Simulation summary

PtAu2Cu9 (space group P-3m1)
functional: EAM (force field)
remark: without LO-TO splitting
maximum zone-center phonon frequency (no LO-TO splitting): 243 1/cm